Computed values

r2SCAN+D3(BJ)-ATM run on Rb2VCl3F(100) surface (#71), 6.3 Å thick film (remark: not the ground state) finished: magnetic moment = 0.43 μB per atom
DFT-PBEsol run on Pd2Ni3 (Pm) finished: magnetic moment = 0.54 μB per atom
r2SCAN+rVV10 run on ilmenite NiTiO3(11-20) surface, 5.0 Å thick film (remark: not the ground state) finished: magnetic moment = 0.40 μB per atom
hybrid DFT (HSE06) run on Cs4IrO4 (C2/m) finished: magnetic moment = 0.33 μB per atom
DFT-PBEsol run on Co-Pt-Cu compound Co2Pt3Cu (#123) finished: magnetic moment = 0.79 μB per atom
BEEF-vdW run on CoPt (R3m), (11-20) surface, 5.3 Å film finished: magnetic moment = 1.09 μB per atom
optB86b-vdW run on PuSb (Fm-3m), (001) surface, 6.1 Å film finished: magnetic moment = 2.52 μB per atom
DFT (r2SCAN) run on CrNiN2 (chromium nickel nitride) (#122), (110) face, 6.1 Å thick film (remark: doubtful) finished: magnetic moment = 0.01 μB per atom
DFT-PBEsol run on Cs2MnCl6 (cesium manganese chloride) (#225), (110) face, 10.7 Å thick film finished: magnetic moment = 0.33 μB per atom
DFT (r2SCAN) run on K2PuCl6 (potassium plutonium chloride) (#12) finished: magnetic moment = 0.44 μB per atom
DFT-PBEsol run on KRuO3 (potassium ruthenium oxide) (#14) (remark: doubtful: the cell isn't fully relaxed) finished: magnetic moment = 0.05 μB per atom
rMS-RPBEl run on TaFeRhZn (F-43m), (110) surface, 10.6 Å film finished: magnetic moment = 0.24 μB per atom
hybrid DFT (HSE06) run on MgNbCo2 (Fm-3m) finished: magnetic moment = 0.61 μB per atom
LDA (VWN) run on cubic CrN(001) surface, 4.1 Å thick film (remark: not the ground state; doubtful) finished: magnetic moment = 0.00 μB per atom
DFT (r2SCAN) run on Mn-Ni-Cu compound MnNiCu2 (#119), (100) face, 5.4 Å thick film finished: magnetic moment = 1.22 μB per atom
hybrid DFT (HSE06) run on Co-Fe-Pt-Ni compound CoFe3PtNi3 (#8) finished: magnetic moment = 1.75 μB per atom
DFT-PBEsol run on MoBiF6 (molybdenum bismuth fluoride) (#148), (10-10) face, 4.9 Å thick film finished: magnetic moment = 0.38 μB per atom
BEEF-vdW run on Co-Ni compound CoNi (#187), (11-20) face, 4.9 Å thick film finished: magnetic moment = 1.26 μB per atom
r2SCAN+rVV10 run on MoZnInF6 (molybdenum zinc indium fluoride) (#149), (11-20) face, 5.5 Å thick film finished: magnetic moment = 0.33 μB per atom
DFT (r2SCAN) run on NaSmSe2 (sodium samarium selenide) (#166) finished: magnetic moment = 1.25 μB per atom
TASK run on MnPb2 (I4/mcm) (remark: not the ground state) finished: magnetic moment = 1.35 μB per atom
DFT (r2SCAN) run on Ru-Ir-Co compound RuIrCo3 (#44), (010) face, 7.1 Å thick film finished: magnetic moment = 1.40 μB per atom
DFT (r2SCAN) run on Hf-Fe-Ni compound Hf6Fe5Ni (#71), (001) face, 6.6 Å thick film (remark: doubtful) finished: magnetic moment = 0.47 μB per atom
r2SCAN+rVV10 run on SrMn2F6 (strontium manganese fluoride) (#162), (10-11) face, 7.0 Å thick film finished: magnetic moment = 1.11 μB per atom
LAK run on Li2NiO2 (lithium nickel oxide) (#164), (0001) face, 14.8 Å thick film finished: magnetic moment = 0.40 μB per atom
DFT (r2SCAN) run on TlNiO3 (thallium nickel oxide) (#62), (001) face, 7.8 Å thick film finished: magnetic moment = 0.20 μB per atom
DFT (r2SCAN) run on Mn11FePt4Pd2Ni2 (#107) (remark: doubtful: it relaxed to a cell whose proportions differ from the given one's by over 8%) finished: magnetic moment = 2.57 μB per atom
vdW-DF2 run on MnRhSb (manganese rhodium antimonide) (#216), (110) face, 4.2 Å thick film finished: magnetic moment = 1.31 μB per atom
hybrid DFT (HSE06) run on Mn-Fe compound MnFe7 (#65), (100) face, 5.6 Å thick film finished: magnetic moment = 3.10 μB per atom
DFT-PBEsol run on TiTaVNbO8 (#25) finished: magnetic moment = 0.21 μB per atom
r2SCAN+rVV10 run on Ti5V3C2N2(010) surface (#8), 6.8 Å thick film finished: magnetic moment = 0.37 μB per atom
DFT-PBEsol run on PdFeOTe (#129) finished: magnetic moment = 0.78 μB per atom